Computed values

wurtzite MgO alloyed with Zn, 4 Zn for Mg in 16 formula units, single quasi-random supercell, zero stress; LDA (remark: not checked against measurements; the wurtzite cell's phonons weren't tested); E − ERS 105.3 meV per formula unit